Q: What does r2SCAN meta-GGA give for Fe3Pt in P63/mmc?
A: The min(E_non-FM) − EFM is 92 meV per magnetic atom.

Q: What does r2SCAN+rVV10 give for CsNiI3 in Pm-3m?
A: The min(E_non-FM) − EFM is -260 meV per magnetic atom.

Q: What does r2SCAN+U give for FeGeF8 in C2/m?
A: The min(E_non-FM) − EFM is -7 meV per magnetic atom.

Q: What does r2SCAN meta-GGA give for Mn3RhAl4 in Im-3m?
A: The min(E_non-FM) − EFM is 68 meV per magnetic atom.

Q: What does r2SCAN meta-GGA give for La4Cr3Ru3O18 in P-3?
A: The min(E_non-FM) − EFM is -265 meV per magnetic atom.

Task: estimate the r2SCAN+rVV10 result for CuSi2O5 in Cmc21 (remark: the magnetic order is undecided).
Answer: min(E_non-FM) − EFM 0.0 meV per magnetic atom

Q: What does r2SCAN meta-GGA give for Fe(OH)2Cl in P-421m?
A: The min(E_non-FM) − EFM is -200 meV per magnetic atom.

Q: What does r2SCAN+U give for CaMn4O8 in C2/m (remark: the magnetic order is undecided)?
A: The min(E_non-FM) − EFM is 0.0 meV per magnetic atom.

Q: What does r2SCAN meta-GGA give for FeIr3 in Pm-3m?
A: The min(E_non-FM) − EFM is -53 meV per magnetic atom.

Task: estimate the r2SCAN meta-GGA result for BaFe2N2 in I4/mmm.
Answer: min(E_non-FM) − EFM -390 meV per magnetic atom

Task: estimate the r2SCAN+U+rVV10 result for LiMnRuBr6 in P312.
Answer: min(E_non-FM) − EFM -1 meV per magnetic atom

Q: What does r2SCAN meta-GGA give for Ce10Co2Si5 in I422?
A: The min(E_non-FM) − EFM is -3.7 meV per magnetic atom.